formula & space group & functional & remark & magnetic moment [μB/atom] \\
\hline
Pb$_{3}$La$_{9}$C$_{2}$ & P$\bar{3}$m1 & r²SCAN & the magnetic order is undecided & 0.13 \\
lithium beryllium silicate (Li$_{2}$BeSiO$_{4}$) & C222$_{1}$ & r²SCAN & - & 0.00 \\
IrMgF$_{6}$ & R$\bar{3}$ & r²SCAN & the magnetic order is undecided & 0.12 \\
Co3V2O8 & Cmce & r²SCAN & - & 0.00 \\
Nb$_{2}$HgTe$_{4}$ & P3m1 & r²SCAN+rVV10 & the magnetic order is undecided & 0.00 \\
GaDy$_{3}$S$_{6}$ & Cmc2$_{1}$ & HSE06+D3 & 4f moments left out & 0.00 \\
ScCrCl6 & P-31c & r²SCAN+U+rVV10 & the magnetic order is undecided & 0.00 \\
NiCo$_{7}$Si$_{16}$ & Fm$\bar{3}$m & r²SCAN & - & 0.00 \\
Ni$_{4}$ScP$_{2}$ & P4$_{2}$/mnm & r²SCAN & - & 0.00 \\
AlCu$_{4}$La & Cmmm & r²SCAN & - & 0.00 \\
Ir$_{2}$NiSc$_{4}$ & R$\bar{3}$m & r²SCAN & - & 0.00 \\
TiZr$_{3}$Ba$_{4}$O$_{12}$ & P4/mmm & r²SCAN & - & 0.00 \\
Ba$_{5}$As$_{2}$O$_{2}$ & P4/mmm & r²SCAN & - & 0.00 \\
Rh$_{4}$SrSi$_{3}$ & P2$_{1}$/m & r²SCAN & - & 0.00 \\
disodium hexatitanate (Na$_{2}$Ti$_{6}$O$_{13}$) & C2/m & r²SCAN & - & 0.00 \\
AgIrTb$_{4}$ & F$\bar{4}$3m & r²SCAN & 4f moments left out & 0.00 \\
BaMnAs$_{2}$O$_{8}$ & C2/m & r²SCAN+U & - & 0.00 \\
Pd$_{7}$Mn$_{3}$ & C2/m & r²SCAN+rVV10 & - & 0.00 \\
Cr$_{3}$NaO$_{8}$ & C2/m & r²SCAN+U & - & 0.00 \\
magnesium chloride hydroxide (Mg(OH)Cl) & P6$_{3}$mc & HSE06+D3 & - & 0.00 \\
YFeSbO6 & C2 & r²SCAN & - & 0.00 \\
monoclinic niobium(IV) telluride & C2/m & r²SCAN+rVV10 & - & 0.00 \\
Cd$_{5}$Au$_{4}$Rb$_{2}$ & Fmmm & r²SCAN & - & 0.00 \\
NbFe$_{3}$Sr$_{3}$Si$_{2}$O$_{14}$ & P321 & r²SCAN+U & the magnetic order is undecided & 0.22 \\
SnSeS & P3m1 & HSE06+D3 & - & 0.00 \\
Co$_{3}$Nb$_{2}$Ge & P6$_{3}$/mmc & r²SCAN & - & 1.06 \\
ilmenite sodium metaniobate & - & r²SCAN & - & 0.00 \\
K3VO4 & P213 & r²SCAN & - & 0.00 \\
Sc4Al4O11 & P1 & r²SCAN & - & 0.00 \\
Ag$_{3}$SbTe$_{3}$ & R$\bar{3}$ & r²SCAN+rVV10 & - & 0.00 \\
Hf4CoN2 & Cmcm & r²SCAN & the magnetic order is undecided & 0.00 \\
Hg$_{2}$Mg$_{3}$Se$_{5}$ & I$\bar{4}$m2 & HSE & - & 0.00 \\